Simulation summary

crystal & system & method & remark & result \\
\hline
amorphous InGaZnO₄ quenched at 3 K/ps & In atom (bonded to 5 O; to 6 O without the defect; 2.27 Å from the defect) at an O vacancy (charge +2; the missing O was bonded to 3 In; nearest metals In at 2.3 Å, In at 2.6 Å, In at 2.7 Å, Ga at 2.8 Å and Ga at 3.1 Å) & r2SCAN & not checked against measurements; a learned potential made the glass; without the cell's charged background, about 0.2 eV higher per unit of positive charge; with the core hole its sign may differ & initial-state In 1s binding-energy shift (relative to its element's mean in the defect-free film) 0.25 eV; initial-state In 1s binding-energy shift (relative to the same atom without the defect) 0.74 eV \\
Hf(OMe)4 adsorbed on dried amorphous SiO2, with strained, exposed Si and 1.4 free OH per nm² & coverage 0.69 per nm², reacted: split into HfC3H9O3 (on O and Si) and CH3O (on Si), 1 Hf-O bond opened & HSE06-D3//r²SCAN+rVV10 & the same calculation in r2SCAN+rVV10 missed its lab check; one small patch, and a learned potential made the glass; counts from the monomer, though the vapour can be largely dimers; the surface is metastable, as it has a lower form; other products may be lower & reactive adsorption energy from the gas (negative if exothermic) -5.50 eV \\
H at the (10-13)[1-210] symmetric tilt grain boundary in hcp Ru & one solute atom per 0.67 nm² & PBEsol & only its sign in r2SCAN was checked against measurements & Rice-Wang change in the work of separation per solute atom (negative if embrittling) (solute at its most stable site on either fracture surface) -0.58 eV \\
In-Ga-Zn oxide (amorphous, 1:1:4 metal atomic ratio) & In atom (neighbours O at 2.11, 2.11, 2.12, 2.14 and 2.17 Å; nearest metal In at 3.15 Å; 3.03 Å from the defect) at an O vacancy (charge +1; the missing O was bonded to 1 In and 2 Zn; nearest metals Zn at 1.8 Å, In at 1.9 Å, Zn at 1.9 Å, Zn at 2.9 Å and In at 3.0 Å) & r2SCAN & not checked against measurements; a learned potential made the glass; this method's Ga and In couplings were 30 to 70% too small in two measured radicals; the isotropic part lacks core polarization; this form is never the stable one in HSE06 & isotropic ¹¹⁵In hyperfine coupling -22.1 MHz; principal ¹¹⁵In hyperfine value (smallest in size) -21.4 MHz; principal ¹¹⁵In hyperfine value (middle in size) -22.1 MHz; principal ¹¹⁵In hyperfine value (largest in size) -22.7 MHz \\
(1̄11)-oriented monoclinic HfO₂ after surface hydroxylation (2.3 × 10¹⁴ terminal and 2.3 × 10¹⁴ bridging OH groups/cm²) & C atom (bonded to O and Ru; one of 3 alike) of intact adsorbed tricarbonyl(1,3-cyclohexadiene)ruthenium, coverage 0.76 × 10¹⁴ cm⁻² & PBEsol ΔSCF on r²SCAN+rVV10 geometries & not checked against measurements; less sure, as electrons probably drifted into a level that the hole pulls down & core-level C 1s binding-energy shift (relative to C bonded to O and Ru in gaseous Ru(chd)(CO)3) -0.29 eV \\
Mo(110), with half a layer of O in threefold hollows (2×1) & surface Mo atom (bonded to 10 Mo, and to O of the adsorbate; 1.2 Å below the adsorbate-free surface's top heavy atom) beside reacted HCOOH (split into CHO2 (on Mo) and H (on O)), coverage 0.89 per nm² & r²SCAN on r²SCAN+rVV10 geometries & other products may be lower & Bader charge of Mo (ground state) 0.25 e; Bader charge of Mo (with the core hole, counting its charge) -0.18 e \\
(NH₂ + H)/Si(100)-(2×1) (one pair per dimer, all NH₂ on one side of the row) & Br atom (no bond to the surface; accepting 2 H bonds from N) of reacted HBr (split into Br (with no bond to the surface) and H (on N)), coverage 0.85 × 10¹⁴ cm⁻² & PBEsol ΔSCF on r²SCAN+rVV10 geometries & not checked against measurements; other products may be lower & core-level Br 3d5/2 binding-energy shift (relative to Br bonded to H in gaseous HBr) -5.77 eV \\
(0001)-oriented α-Al₂O₃ with its surface hydroxylated to 15.3 bridging OH per nm² & Hf atom (in HfI3; bonded to 3 I, and to 3 O of the surface) of the adsorbed product of the step O-H* + HfI4 → O-HfI3* + HI, coverage 0.73 × 10¹⁴ cm⁻² & PBEsol ΔSCF on r²SCAN+rVV10 geometries & its lab check passed, but had no case like this; its calibration, in a metal, may not carry over; the product may have lower forms; less sure for a transition metal in a compound & core-level Hf 4f7/2 binding energy (from the vacuum level of the adsorbate-free surface, calibrated to one measured line) 20.48 eV \\
bare Cu(111) & reaction Hf(NEtMe)4 → Hf(NEtMe)3* + NEtMe* (Hf(NEtMe)4 = tetrakis(ethylmethylamido)hafnium) at a full inhibitor layer of ethanol (bound by EtOH → C2H5O* + ½ H2; 4.7 per nm²), less one molecule per cell,, 1.48 nm² cell & rev-vdW-DF2//r²SCAN+rVV10 & not checked against measurements; from a constrained structure, not a true saddle; the inhibitors move aside, over an unknown barrier & transition-state energy (relative to the separated reactants) -0.16 eV; activation barrier (from the adsorbed state) 0.65 eV; shift of the transition-state energy by the inhibitor (inhibited less uninhibited surface, each at its best site) 0.70 eV \\
otherwise H-covered Ge(110) & band of the antisymmetric P-H stretch of PH2 bonded to Ge (one mode per cell) at the reacting site after the step PH3(g) → PH2* + H* (at two bonded surface atoms (bare Ge and bare Ge)), 1.4 nm² cell & r²SCAN+rVV10 & the product may have lower forms & mean length of the stretching bonds 1.419 Å; Cartesian force constant between the bond's two atoms (along the bond) 19.9 eV/Å² \\
Σ11 (7 7 10)/(1 1 14)[1-10] asymmetric tilt grain boundary in bcc W & - & r2SCAN & this method missed its lab check & grain boundary energy 2.775 J/m²; excess volume per area 0.32 Å \\